Computed values

Ru in P63/mmc, #194, 6-atom ruthenium nanoislands of triangular shape supported on the (0001)-oriented surface, 6×6 cell, unreconstructed, 1 ML high in bulk stacking, all A-step edges (square microfacets) vs. all B-step edges (triangular microfacets) by DFT (PBEsol) (remark: not checked against measurements; includes the corners and the periodic images) → relative energy of the island with A-type edges with respect to the one with B-type edges 792 meV, island energy difference ΔE (A-type minus B-type steps) normalized by the perimeter in atomic spacings 76.2 meV